Simulation summary

r²SCAN on r²SCAN+rVV10 geometries run on Si(100)-(2×1), with one NH2 and one H on each dimer, and every NH2 on the same side of the row, surface N atom (bonded to 2 H and Si, and to Ga of the adsorbate; donating an H bond to N; 0.1 Å below the adsorbate-free surface's top heavy atom) beside intact adsorbed GaEt3, coverage 0.85 per nm² finished: Bader charge on N in the ground state = -1.60 e, Bader atomic charge q(N) in the core-hole final state, hole charge counted = -1.43 e
r²SCAN on r²SCAN+rVV10 geometries run on dehydrated a-SiO2 (strained, exposed Si sites, 1.4 free OH nm⁻²), N atom (bonded to 2 C and Zr; one of 3 alike) of intact adsorbed Zr(NEtMe)4, coverage 0.69 per nm² (remark: one small patch, and a learned potential made the glass; the surface is metastable, as it has a lower form; at best metastable, as a reacted form is lower) finished: Bader charge on N in the ground state = -1.30 e, Bader atomic charge q(N) in the core-hole final state, hole charge counted = -1.21 e, adsorbate's uptake of Bader electrons in response to core ionisation (overstates the charge transfer) = 0.10, difference between the highest and lowest initial-state N 1s shifts of like atoms = 0.18 eV
r²SCAN on r²SCAN+rVV10 geometries run on clean Si0.5Ge0.5(100)-p(2×2) with buckled dimers, N atom (in C2H6N; bonded to 2 C, and to Si of the surface) of reacted HfCp(NMe2)3 (split into C9H17HfN2 (on Ge) and C2H6N (on Si)), coverage 0.82 per nm² (remark: one random arrangement of the alloy; other products may be lower) finished: Bader charge on N in the ground state = -1.57 e, Bader atomic charge q(N) in the core-hole final state, hole charge counted = -1.35 e, adsorbate's uptake of Bader electrons in response to core ionisation (overstates the charge transfer) = 0.19
r²SCAN run on AlN (aluminium nitride), yttrium substitutional on aluminum neighboring a silicon substitutional on aluminum (Y_Al–Si_Al), charge +1, atom: N with 1 Si at 1.73 Å, 2 Al at 1.90 to 1.92 Å and 1 Y at 2.20 Å, 1.7 Å from the defect finished: ground-state Bader charge of N = -2.28 e, change in N Bader charge relative to the perfect crystal = 0.12 e